Relaxed structures from a DFT study of Cr on Al's site at the 1/2⟨110⟩ 60° dislocation in Al (Fm-3m)

They can include metastable forms and reference structures, such as a clean host or a free molecule. Learned potentials proposed many of the starting structures, and made any amorphous part.

The defect in the dipole's cell (Al629Cr), relaxed in PBEsol with the first 423 atoms held:
630
Lattice="43.3893 0 -0.7098 1.2841 27.7781 0.7352 0 0 8.5178" pbc="T T T"
Al 20.826 1.059 -0.305
Al 42.283 10.453 -0.291
Al 39.009 12.646 -0.262
Al 27.617 3.15 -0.191
Al 22.583 3.271 -0.233
Al 24.313 5.518 -0.17
Al 40.767 8.048 -0.192
Al 37.442 10.248 -0.186
Al 36.067 0.99 -0.058
Al 32.639 3.179 -0.118
Al 37.671 3.33 -0.068
Al 29.294 5.449 -0.14
Al 34.268 5.519 -0.109
Al 39.254 5.678 -0.104
Al 26.018 7.792 -0.125
Al 30.944 7.769 -0.119
Al 21.109 7.94 -0.125
Al 35.867 7.873 -0.133
Al 41.154 1.187 -0.003
Al 42.734 3.523 -0.03
Al 2.209 8.272 0.344
Al 3.698 10.674 0.251
Al 0.896 5.864 0.652
Al 2.873 1.386 0.794
Al 4.491 3.717 0.83
Al 44.328 24.488 0.819
Al 40.845 26.63 0.753
Al 41.233 19.77 0.943
Al 42.745 22.14 0.854
Al 8.019 1.49 0.991
Al 42.991 15.171 1.014
Al 18.273 1.177 1.109
Al 13.153 1.408 1.09
Al 9.747 3.768 1.118
Al 6.125 5.994 1.135
Al 41.42 12.756 1.096
Al 25.104 3.194 1.203
Al 20.053 3.373 1.179
Al 14.944 3.61 1.175
Al 21.814 5.596 1.242
Al 43.195 8.152 1.166
Al 39.868 10.345 1.187
Al 30.129 3.143 1.265
Al 35.153 3.246 1.332
Al 26.805 5.466 1.262
Al 31.78 5.468 1.298
Al 36.758 5.592 1.316
Al 16.768 5.804 1.251
Al 41.759 5.77 1.322
Al 11.492 6.012 1.274
Al 28.48 7.762 1.299
Al 33.406 7.808 1.298
Al 23.559 7.853 1.292
Al 18.676 8.045 1.302
Al 38.322 7.954 1.264
Al 13.914 8.303 1.338
Al 38.609 1.086 1.392
Al 40.196 3.424 1.367
Al 9.278 8.399 1.398
Al 20.391 10.314 1.353
Al 15.6 10.571 1.396
Al 17.28 12.84 1.433
Al 10.841 10.766 1.463
Al 12.485 13.056 1.479
Al 14.131 15.335 1.505
Al 9.285 15.421 1.545
Al 15.8 17.611 1.541
Al 2.543 26.828 1.519
Al 4.59 8.361 1.597
Al 6.091 10.733 1.584
Al 7.673 13.087 1.55
Al 4.438 15.35 1.617
Al 1.169 17.57 1.647
Al 6.042 17.709 1.586
Al 10.927 17.733 1.557
Al 2.744 19.945 1.594
Al 17.502 19.881 1.586
Al 12.593 20.028 1.586
Al 7.667 20.05 1.58
Al 4.342 22.299 1.57
Al 14.298 22.302 1.631
Al 9.317 22.37 1.6
Al 5.97 24.639 1.578
Al 7.621 26.969 1.622
Al 2.851 12.971 1.67
Al 16.026 24.549 1.694
Al 10.992 24.67 1.651
Al 12.698 26.944 1.728
Al 1.298 10.569 1.763
Al 17.784 26.762 1.766
Al 1.9 3.621 2.147
Al 38.295 26.529 2.14
Al 0.314 1.288 2.159
Al 3.465 5.945 2.217
Al 41.802 24.394 2.223
Al 43.389 26.731 2.198
Al 5.437 1.463 2.298
Al 43.678 19.864 2.326
Al 7.12 3.751 2.441
Al 43.83 12.869 2.449
Al 42.132 17.473 2.403
Al 20.826 1.059 2.534
Al 15.714 1.298 2.523
Al 10.59 1.477 2.476
Al 42.283 10.453 2.548
Al 40.58 15.061 2.495
Al 27.617 3.15 2.649
Al 22.583 3.271 2.606
Al 17.508 3.488 2.596
Al 12.357 3.721 2.583
Al 40.767 8.048 2.648
Al 39.009 12.646 2.577
Al 32.639 3.179 2.722
Al 29.294 5.449 2.7
Al 24.312 5.518 2.669
Al 34.268 5.519 2.73
Al 19.304 5.694 2.663
Al 39.254 5.678 2.736
Al 14.176 5.92 2.684
Al 8.78 6.023 2.666
Al 26.018 7.792 2.714
Al 30.943 7.769 2.72
Al 21.109 7.94 2.714
Al 35.867 7.873 2.706
Al 16.274 8.166 2.736
Al 37.442 10.248 2.653
Al 36.067 0.99 2.781
Al 41.154 1.187 2.837
Al 37.671 3.33 2.771
Al 42.734 3.523 2.809
Al 11.592 8.408 2.785
Al 17.988 10.436 2.791
Al 13.221 10.698 2.846
Al 19.672 12.708 2.832
Al 6.946 8.365 2.88
Al 8.466 10.761 2.934
Al 14.886 12.964 2.875
Al 10.078 13.096 2.929
Al 16.541 15.235 2.907
Al 11.711 15.399 2.942
Al 5.264 13.044 3.023
Al 6.861 15.402 2.995
Al 3.602 17.651 3.031
Al 8.484 17.739 2.988
Al 13.367 17.689 2.969
Al 5.204 20.01 3.003
Al 15.051 19.967 3.008
Al 10.131 20.057 3.002
Al 1.852 22.226 2.984
Al 6.83 22.35 3.002
Al 11.806 22.353 3.037
Al 3.457 24.572 2.968
Al 8.481 24.676 3.034
Al 5.082 26.911 2.983
Al 3.698 10.674 3.091
Al 2.017 15.271 3.087
Al 16.796 22.224 3.058
Al 18.557 24.448 3.121
Al 13.506 24.626 3.097
Al 10.161 26.978 3.105
Al 2.209 8.272 3.184
Al 20.337 26.644 3.191
Al 15.237 26.868 3.173
Al 0.896 5.864 3.491
Al 2.873 1.386 3.633
Al 40.845 26.63 3.592
Al 4.491 3.717 3.669
Al 42.745 22.14 3.694
Al 44.328 24.488 3.658
Al 8.019 1.49 3.83
Al 41.233 19.77 3.782
Al 18.273 1.177 3.948
Al 13.153 1.408 3.929
Al 41.42 12.756 3.935
Al 42.991 15.171 3.853
Al 25.104 3.194 4.042
Al 20.053 3.373 4.018
Al 14.944 3.61 4.014
Al 9.747 3.768 3.958
Al 6.125 5.994 3.974
Al 43.195 8.152 4.005
Al 39.868 10.345 4.027
Al 30.129 3.143 4.105
Al 26.805 5.466 4.102
Al 31.78 5.468 4.137
Al 21.814 5.596 4.082
Al 16.768 5.804 4.09
Al 11.492 6.012 4.114
Al 28.48 7.762 4.138
Al 33.406 7.808 4.137
Al 23.559 7.853 4.131
Al 18.676 8.045 4.142
Al 38.322 7.954 4.104
Al 38.609 1.086 4.231
Al 35.153 3.246 4.171
Al 40.196 3.424 4.206
Al 36.758 5.592 4.155
Al 41.759 5.77 4.161
Al 13.914 8.303 4.177
Al 9.278 8.399 4.238
Al 20.391 10.314 4.192
Al 15.6 10.571 4.235
Al 10.841 10.766 4.302
Al 17.28 12.84 4.272
Al 12.485 13.056 4.318
Al 14.131 15.335 4.344
Al 4.59 8.361 4.436
Al 6.091 10.733 4.423
Al 7.673 13.087 4.389
Al 9.285 15.421 4.384
Al 15.8 17.611 4.38
Al 6.042 17.709 4.425
Al 10.927 17.733 4.397
Al 2.744 19.945 4.433
Al 17.502 19.881 4.426
Al 12.593 20.028 4.425
Al 7.667 20.05 4.419
Al 4.342 22.299 4.409
Al 9.317 22.37 4.44
Al 5.97 24.639 4.417
Al 2.543 26.828 4.358
Al 2.851 12.971 4.509
Al 4.438 15.35 4.456
Al 1.169 17.57 4.487
Al 14.298 22.302 4.47
Al 16.026 24.549 4.533
Al 10.992 24.67 4.49
Al 7.621 26.969 4.461
Al 1.298 10.569 4.602
Al 17.784 26.762 4.605
Al 12.698 26.944 4.567
Al 0.314 1.288 4.998
Al 1.9 3.621 4.986
Al 38.295 26.529 4.98
Al 43.389 26.731 5.037
Al 5.437 1.463 5.137
Al 3.465 5.945 5.056
Al 41.802 24.394 5.062
Al 42.132 17.473 5.243
Al 43.678 19.864 5.165
Al 10.59 1.477 5.316
Al 7.12 3.751 5.281
Al 43.83 12.869 5.289
Al 40.58 15.061 5.334
Al 20.826 1.059 5.374
Al 15.714 1.298 5.362
Al 22.583 3.271 5.445
Al 17.508 3.488 5.436
Al 12.357 3.721 5.422
Al 42.283 10.453 5.387
Al 39.009 12.646 5.417
Al 27.617 3.15 5.488
Al 29.294 5.449 5.539
Al 24.312 5.518 5.508
Al 19.304 5.694 5.502
Al 14.176 5.92 5.523
Al 8.78 6.023 5.506
Al 35.867 7.873 5.545
Al 40.767 8.048 5.487
Al 37.442 10.248 5.493
Al 36.067 0.99 5.62
Al 32.639 3.179 5.561
Al 37.671 3.33 5.61
Al 42.734 3.523 5.648
Al 34.268 5.519 5.57
Al 39.254 5.678 5.575
Al 26.018 7.792 5.553
Al 30.944 7.769 5.56
Al 21.109 7.94 5.553
Al 16.274 8.166 5.576
Al 11.592 8.408 5.624
Al 17.988 10.436 5.63
Al 41.154 1.187 5.676
Al 6.946 8.365 5.72
Al 13.221 10.698 5.685
Al 19.672 12.708 5.671
Al 14.886 12.964 5.714
Al 16.541 15.235 5.746
Al 8.466 10.761 5.773
Al 10.078 13.096 5.768
Al 6.861 15.402 5.835
Al 11.711 15.399 5.781
Al 8.484 17.739 5.827
Al 13.367 17.689 5.809
Al 5.204 20.01 5.842
Al 15.051 19.967 5.847
Al 10.131 20.057 5.841
Al 1.852 22.226 5.823
Al 6.83 22.35 5.841
Al 3.457 24.572 5.807
Al 5.082 26.911 5.823
Al 3.698 10.674 5.93
Al 5.264 13.044 5.863
Al 2.017 15.271 5.926
Al 3.602 17.651 5.871
Al 16.796 22.224 5.897
Al 11.806 22.353 5.877
Al 13.506 24.626 5.936
Al 8.481 24.676 5.873
Al 10.161 26.978 5.945
Al 2.209 8.272 6.023
Al 18.557 24.448 5.96
Al 20.337 26.644 6.031
Al 15.237 26.868 6.012
Al 0.896 5.864 6.33
Al 40.845 26.63 6.432
Al 2.873 1.386 6.472
Al 4.491 3.717 6.508
Al 42.745 22.14 6.533
Al 44.328 24.488 6.497
Al 41.233 19.77 6.622
Al 8.019 1.49 6.669
Al 42.991 15.171 6.692
Al 18.273 1.177 6.787
Al 13.153 1.408 6.769
Al 9.747 3.768 6.797
Al 6.125 5.994 6.814
Al 43.195 8.152 6.845
Al 41.42 12.756 6.775
Al 30.129 3.143 6.944
Al 25.104 3.194 6.882
Al 20.053 3.373 6.858
Al 14.944 3.61 6.853
Al 26.805 5.466 6.941
Al 21.814 5.596 6.921
Al 16.768 5.804 6.929
Al 38.322 7.954 6.943
Al 39.868 10.345 6.866
Al 35.153 3.246 7.01
Al 40.196 3.424 7.046
Al 31.78 5.468 6.976
Al 36.758 5.592 6.995
Al 41.759 5.77 7
Al 11.493 6.012 6.953
Al 28.48 7.762 6.977
Al 33.406 7.808 6.976
Al 23.559 7.853 6.971
Al 18.676 8.045 6.981
Al 13.914 8.303 7.016
Al 20.391 10.314 7.032
Al 38.609 1.086 7.071
Al 9.278 8.399 7.077
Al 15.6 10.571 7.074
Al 10.841 10.766 7.142
Al 17.28 12.84 7.112
Al 7.673 13.087 7.228
Al 12.485 13.056 7.157
Al 14.131 15.335 7.183
Al 9.285 15.421 7.223
Al 15.8 17.611 7.219
Al 10.927 17.733 7.236
Al 4.342 22.299 7.248
Al 2.543 26.828 7.197
Al 4.59 8.361 7.275
Al 6.091 10.733 7.262
Al 2.851 12.971 7.348
Al 4.438 15.35 7.295
Al 1.169 17.57 7.326
Al 6.042 17.709 7.265
Al 2.744 19.945 7.273
Al 17.502 19.881 7.265
Al 12.593 20.028 7.264
Al 7.667 20.05 7.258
Al 14.298 22.302 7.31
Al 9.317 22.37 7.279
Al 5.97 24.639 7.256
Al 10.992 24.67 7.33
Al 7.621 26.969 7.301
Al 1.298 10.569 7.442
Al 16.026 24.549 7.372
Al 17.784 26.762 7.445
Al 12.698 26.944 7.406
Al 0.314 1.288 7.838
Al 1.9 3.621 7.826
Al 38.295 26.529 7.819
Al 3.465 5.945 7.895
Al 41.802 24.394 7.901
Al 43.389 26.731 7.876
Al 5.437 1.463 7.977
Al 43.678 19.864 8.005
Al 7.12 3.751 8.12
Al 43.83 12.869 8.128
Al 42.132 17.473 8.082
Al 15.714 1.298 8.202
Al 10.59 1.477 8.155
Al 40.58 15.061 8.174
Al 17.508 3.488 8.275
Al 12.357 3.721 8.262
Al 19.304 5.694 8.341
Al 8.78 6.023 8.345
Al 14.176 5.92 8.362
Al 16.274 8.166 8.415
Al 11.592 8.408 8.464
Al 17.988 10.436 8.47
Al 13.221 10.698 8.524
Al 19.672 12.708 8.511
Al 6.946 8.365 8.559
Al 8.466 10.761 8.613
Al 14.886 12.964 8.553
Al 10.078 13.096 8.607
Al 16.541 15.235 8.586
Al 11.711 15.399 8.621
Al 13.367 17.689 8.648
Al 3.457 24.572 8.647
Al 5.264 13.044 8.702
Al 6.861 15.402 8.674
Al 3.602 17.651 8.71
Al 8.484 17.739 8.667
Al 5.204 20.01 8.681
Al 15.051 19.967 8.687
Al 10.131 20.057 8.68
Al 1.852 22.226 8.663
Al 16.796 22.224 8.737
Al 6.83 22.35 8.681
Al 11.806 22.353 8.716
Al 8.481 24.676 8.713
Al 5.082 26.911 8.662
Al 2.017 15.271 8.766
Al 18.557 24.448 8.8
Al 13.506 24.626 8.776
Al 10.161 26.978 8.784
Al 20.337 26.644 8.87
Al 15.237 26.868 8.852
Al 25.917 0.871 -0.27
Al 30.976 0.827 -0.161
Al 34.179 12.461 -0.153
Al 27.687 10.089 -0.096
Al 32.571 10.104 -0.124
Al 22.813 10.219 -0.079
Al 29.331 12.422 -0.081
Al 30.961 14.747 -0.086
Al 24.489 12.508 -0.041
Al 26.148 14.794 -0.015
Al 26.957 21.835 0.18
Al 32.545 21.832 0.267
Al 28.796 23.985 0.323
Al 23.624 24.238 0.283
Al 30.56 26.276 0.444
Al 25.439 26.432 0.359
Al 34.116 24.089 0.665
Al 35.726 26.43 0.677
Al 37.712 21.955 0.828
Al 39.258 24.295 0.785
Al 39.719 17.368 1.042
Al 23.374 0.96 1.123
Al 38.178 14.949 1.143
Al 36.392 19.551 1.115
Al 28.447 0.83 1.185
Al 36.598 12.542 1.215
Al 34.942 17.127 1.21
Al 33.509 0.894 1.32
Al 25.247 10.141 1.331
Al 30.126 10.08 1.31
Al 35.009 10.166 1.27
Al 31.751 12.414 1.306
Al 33.375 14.757 1.277
Al 30.173 17.099 1.328
Al 31.644 19.462 1.341
Al 26.911 12.433 1.357
Al 22.076 12.603 1.395
Al 28.552 14.767 1.369
Al 23.743 14.889 1.426
Al 18.946 15.116 1.47
Al 25.446 17.175 1.46
Al 20.647 17.395 1.51
Al 27.181 19.445 1.451
Al 29.635 21.615 1.508
Al 22.389 19.669 1.562
Al 24.34 21.93 1.622
Al 19.294 22.121 1.639
Al 26.191 24.128 1.71
Al 21.084 24.339 1.702
Al 31.385 23.974 1.775
Al 28.009 26.323 1.812
Al 22.881 26.537 1.774
Al 33.127 26.311 2.005
Al 35.135 21.857 2.148
Al 36.69 24.193 2.168
Al 40.243 22.05 2.273
Al 38.804 19.669 2.424
Al 37.318 17.253 2.544
Al 25.917 0.871 2.569
Al 35.773 14.84 2.633
Al 30.978 0.83 2.678
Al 27.684 10.088 2.744
Al 32.568 10.109 2.715
Al 34.173 12.465 2.688
Al 30.952 14.731 2.742
Al 32.516 17.085 2.708
Al 33.989 19.443 2.682
Al 22.812 10.216 2.761
Al 29.331 12.4 2.752
Al 24.484 12.497 2.794
Al 26.132 14.767 2.823
Al 29.403 19.285 2.797
Al 21.344 14.998 2.87
Al 27.78 17.021 2.859
Al 23.046 17.284 2.907
Al 18.231 17.51 2.948
Al 24.797 19.564 2.953
Al 19.956 19.776 2.998
Al 26.962 21.804 3.003
Al 21.808 22.02 3.049
Al 32.392 21.776 3.079
Al 23.631 24.232 3.122
Al 28.804 23.988 3.158
Al 25.444 26.428 3.2
Al 30.559 26.294 3.281
Al 34.074 24.057 3.498
Al 35.712 26.418 3.518
Al 39.259 24.297 3.623
Al 37.712 21.955 3.664
Al 39.722 17.367 3.882
Al 36.384 19.551 3.949
Al 28.448 0.827 4.026
Al 23.372 0.962 3.962
Al 38.176 14.95 3.98
Al 34.909 17.143 4.044
Al 35.009 10.164 4.109
Al 31.752 12.422 4.145
Al 36.596 12.544 4.053
Al 33.354 14.779 4.115
Al 33.513 0.894 4.16
Al 25.244 10.136 4.171
Al 30.126 10.084 4.154
Al 26.905 12.423 4.199
Al 22.075 12.6 4.235
Al 28.546 14.704 4.217
Al 30.153 17.041 4.224
Al 23.739 14.883 4.271
Al 18.949 15.117 4.31
Al 25.415 17.155 4.302
Al 27.153 19.412 4.333
Al 31.642 19.433 4.263
Al 20.648 17.396 4.352
Al 22.396 19.67 4.402
Al 29.677 21.66 4.395
Al 24.357 21.919 4.455
Al 19.291 22.123 4.478
Al 26.214 24.115 4.542
Al 21.087 24.335 4.541
Al 31.391 23.995 4.615
Al 22.886 26.535 4.612
Al 28.012 26.318 4.656
Al 33.129 26.305 4.844
Al 35.138 21.859 4.988
Al 36.692 24.194 5.007
Al 40.241 22.048 5.112
Al 38.801 19.665 5.259
Al 25.917 0.872 5.411
Al 37.316 17.251 5.374
Al 30.977 0.827 5.517
Al 34.175 12.464 5.522
Al 35.768 14.842 5.469
Al 33.998 19.445 5.533
Al 27.684 10.086 5.584
Al 32.568 10.107 5.555
Al 22.812 10.217 5.6
Al 29.331 12.394 5.602
Al 24.484 12.499 5.64
Al 30.956 14.724 5.597
Al 32.509 17.092 5.583
Al 26.133 14.768 5.666
Al 21.345 14.998 5.712
Al 27.784 17.028 5.671
Al 23.05 17.286 5.754
Al 18.229 17.51 5.789
Al 29.384 19.327 5.807
Al 24.806 19.568 5.811
Al 19.956 19.776 5.837
Al 26.944 21.806 5.839
Al 32.39 21.78 5.919
Al 21.81 22.021 5.888
Al 28.805 23.962 6.005
Al 23.628 24.236 5.957
Al 25.444 26.429 6.037
Al 30.557 26.279 6.127
Al 34.062 24.044 6.345
Al 35.711 26.416 6.355
Al 37.719 21.954 6.497
Al 39.263 24.295 6.463
Al 39.718 17.368 6.719
Al 23.374 0.96 6.802
Al 38.177 14.949 6.819
Al 36.395 19.546 6.784
Al 28.447 0.825 6.867
Al 35.009 10.164 6.947
Al 36.597 12.542 6.892
Al 34.935 17.13 6.877
Al 33.508 0.889 6.998
Al 25.248 10.141 7.011
Al 30.126 10.078 6.995
Al 26.912 12.43 7.042
Al 31.753 12.409 6.989
Al 33.372 14.756 6.953
Al 22.077 12.603 7.074
Al 28.554 14.759 7.061
Al 23.744 14.891 7.113
Al 18.946 15.116 7.149
Al 30.167 17.105 7.114
Al 25.452 17.177 7.141
Al 20.647 17.396 7.193
Al 27.18 19.478 7.242
Al 31.633 19.482 7.174
Al 22.392 19.669 7.24
Al 29.622 21.608 7.297
Al 24.342 21.935 7.297
Al 19.294 22.122 7.317
Al 26.192 24.127 7.379
Al 21.083 24.34 7.38
Al 31.362 23.949 7.464
Al 28.013 26.312 7.491
Al 22.881 26.538 7.451
Al 33.124 26.301 7.678
Al 35.199 21.864 7.823
Al 36.702 24.202 7.843
Al 40.24 22.05 7.953
Al 38.802 19.669 8.099
Al 37.321 17.249 8.217
Al 35.782 14.835 8.309
Al 32.579 17.049 8.391
Al 34.028 19.435 8.362
Al 21.346 15.001 8.55
Al 27.83 17.146 8.525
Al 23.06 17.288 8.589
Al 18.228 17.509 8.627
Cr 29.414 19.3 8.561
Al 24.789 19.579 8.643
Al 19.954 19.775 8.677
Al 21.802 22.023 8.728
